Computed values

## NbO (space group R-3m, No. 166)
PBEsol+DMFT results
largest lasting magnetic moment of any d shell in the paramagnetic regime: 0.050 μ_B
largest instantaneous d-shell magnetic moment: 1.523 μ_B
mass enhancement factor: 1.126

## CaNi4O8 (space group R-3m, No. 166)
PBEsol+DMFT results
largest lasting magnetic moment of any d shell in the paramagnetic regime: 1.770 μ_B
largest instantaneous d-shell magnetic moment: 1.838 μ_B

## OTi2 (space group Cmcm, No. 63)
PBEsol+DMFT results
largest lasting magnetic moment of any d shell in the paramagnetic regime: 0.146 μ_B
largest instantaneous d-shell magnetic moment: 1.584 μ_B
mass enhancement factor: 1.267

## AuNi2Sn2 (space group P3m1, No. 156), under 12 GPa pressure
PBEsol+DMFT results
largest lasting magnetic moment of any d shell in the paramagnetic regime: 0.051 μ_B
largest instantaneous d-shell magnetic moment: 0.938 μ_B
mass enhancement factor: 1.164

## Al4NiRh (space group I422, No. 97)
PBEsol+DMFT results
largest lasting magnetic moment of any d shell in the paramagnetic regime: 0.031 μ_B
largest instantaneous d-shell magnetic moment: 1.081 μ_B
mass enhancement factor: 1.050

## TaW2Mo (space group Pm)
PBEsol+DMFT results
largest lasting magnetic moment of any d shell in the paramagnetic regime: 0.000 μ_B
largest instantaneous d-shell magnetic moment: 1.727 μ_B
mass enhancement factor: 1.024

## HfSSe5Ti2 (space group P3m1, No. 156), lattice parameters set to HfSn2SSe5 values
PBEsol+DMFT results
largest lasting magnetic moment of any d shell in the paramagnetic regime: 0.051 μ_B
largest instantaneous d-shell magnetic moment: 1.430 μ_B

## InNiSb (space group F-43m, No. 216)
PBEsol+DMFT results
largest lasting magnetic moment of any d shell in the paramagnetic regime: 0.039 μ_B
largest instantaneous d-shell magnetic moment: 0.953 μ_B
mass enhancement factor: 1.165

## CaO3Ti (space group R-3, No. 148), lattice parameters set to CaZrO3 values
PBEsol+DMFT results
largest lasting magnetic moment of any d shell in the paramagnetic regime: 0.000 μ_B
largest instantaneous d-shell magnetic moment: 1.163 μ_B

## Mn2NiPt9 (space group P-3m1, No. 164)
PBEsol+DMFT results
largest lasting magnetic moment of any d shell in the paramagnetic regime: 3.896 μ_B
largest instantaneous d-shell magnetic moment: 4.011 μ_B

## V4WZr (space group F-43m, No. 216), under 6 GPa pressure
PBEsol+DMFT results
largest lasting magnetic moment of any d shell in the paramagnetic regime: 0.204 μ_B
largest instantaneous d-shell magnetic moment: 1.869 μ_B
mass enhancement factor: 1.183

## Cu3V (space group I4/mmm, No. 139), lattice parameters set to VNi3 values
PBEsol+DMFT results
largest lasting magnetic moment of any d shell in the paramagnetic regime: 2.234 μ_B
largest instantaneous d-shell magnetic moment: 2.778 μ_B

## TiMoWAl (space group P4mm)
PBEsol+DMFT results
largest lasting magnetic moment of any d shell in the paramagnetic regime: 0.109 μ_B
largest instantaneous d-shell magnetic moment: 1.749 μ_B
mass enhancement factor: 1.109

## NOV (space group I41md, No. 109), lattice parameters set to NbNO values
PBEsol+DMFT results
largest lasting magnetic moment of any d shell in the paramagnetic regime: 0.000 μ_B
largest instantaneous d-shell magnetic moment: 1.552 μ_B

## Hf2MoNi2VZr2 (space group I4mm, No. 107)
PBEsol+DMFT results
largest lasting magnetic moment of any d shell in the paramagnetic regime: 1.923 μ_B
largest instantaneous d-shell magnetic moment: 2.527 μ_B

## GeIrTi (space group P-6m2, No. 187)
PBEsol+DMFT results
largest lasting magnetic moment of any d shell in the paramagnetic regime: 0.208 μ_B
largest instantaneous d-shell magnetic moment: 1.616 μ_B
mass enhancement factor: 1.163

## Ba2CoFeMn2P4 (space group C222, No. 21), under 9 GPa pressure
PBEsol+DMFT results
largest lasting magnetic moment of any d shell in the paramagnetic regime: 0.513 μ_B
largest instantaneous d-shell magnetic moment: 1.978 μ_B
mass enhancement factor: 1.452

## Br6Mo (space group P-31m, No. 162)
PBEsol+DMFT results
largest lasting magnetic moment of any d shell in the paramagnetic regime: 0.000 μ_B
largest instantaneous d-shell magnetic moment: 1.771 μ_B

## Al2CoRh (space group Fm-3m, No. 225)
PBEsol+DMFT results
largest lasting magnetic moment of any d shell in the paramagnetic regime: 0.187 μ_B
largest instantaneous d-shell magnetic moment: 1.351 μ_B
mass enhancement factor: 1.322

## PPdSc (space group P-62m, No. 189)
PBEsol+DMFT results
largest lasting magnetic moment of any d shell in the paramagnetic regime: 0.000 μ_B
largest instantaneous d-shell magnetic moment: 0.744 μ_B
mass enhancement factor: 1.005

## Au5Cr2Ir (space group I4/mmm, No. 139)
PBEsol+DMFT results
largest lasting magnetic moment of any d shell in the paramagnetic regime: 4.306 μ_B
largest instantaneous d-shell magnetic moment: 4.396 μ_B

## Ni3Ta (space group P63/mmc, No. 194)
PBEsol+DMFT results
largest lasting magnetic moment of any d shell in the paramagnetic regime: 0.035 μ_B
largest instantaneous d-shell magnetic moment: 1.035 μ_B
mass enhancement factor: 1.174

## N4NbTa2V (space group P4mm, No. 99)
PBEsol+DMFT results
remark: not the ground state
largest lasting magnetic moment of any d shell in the paramagnetic regime: 0.947 μ_B
largest instantaneous d-shell magnetic moment: 1.942 μ_B
mass enhancement factor: 1.710

## RhSbV (space group F-43m, No. 216), under 7.5 GPa pressure
PBEsol+DMFT results
largest lasting magnetic moment of any d shell in the paramagnetic regime: 1.122 μ_B
largest instantaneous d-shell magnetic moment: 2.180 μ_B
mass enhancement factor: 2.021

## Co2NiZnN (space group P4/mmm)
PBEsol+DMFT results
largest lasting magnetic moment of any d shell in the paramagnetic regime: 0.706 μ_B
largest instantaneous d-shell magnetic moment: 1.521 μ_B
mass enhancement factor: 2.500

## Heusler HfRu2Sn (space group Fm-3m, No. 225)
PBEsol+DMFT results
largest lasting magnetic moment of any d shell in the paramagnetic regime: 0.000 μ_B
largest instantaneous d-shell magnetic moment: 1.427 μ_B
mass enhancement factor: 1.148

## Ru3PtGeSi3 (space group P4mm)
PBEsol+DMFT results
largest lasting magnetic moment of any d shell in the paramagnetic regime: 0.113 μ_B
largest instantaneous d-shell magnetic moment: 1.428 μ_B
mass enhancement factor: 1.072

## monoclinic NiO4W
PBEsol+DMFT results
remark: not the ground state
largest lasting magnetic moment of any d shell in the paramagnetic regime: 1.837 μ_B
largest instantaneous d-shell magnetic moment: 1.886 μ_B

## Co5MnPd2 (space group I4/mmm, No. 139)
PBEsol+DMFT results
largest lasting magnetic moment of any d shell in the paramagnetic regime: 3.679 μ_B
largest instantaneous d-shell magnetic moment: 3.807 μ_B

## PtRhYZn (space group F-43m, No. 216)
PBEsol+DMFT results
largest lasting magnetic moment of any d shell in the paramagnetic regime: 0.085 μ_B
largest instantaneous d-shell magnetic moment: 1.119 μ_B
mass enhancement factor: 1.073

## HfRuIrAl (space group F-43m)
PBEsol+DMFT results
largest lasting magnetic moment of any d shell in the paramagnetic regime: 0.019 μ_B
largest instantaneous d-shell magnetic moment: 1.405 μ_B

## WPt2Ni (space group I4/mmm)
PBEsol+DMFT results
largest lasting magnetic moment of any d shell in the paramagnetic regime: 0.059 μ_B
largest instantaneous d-shell magnetic moment: 1.025 μ_B
mass enhancement factor: 1.095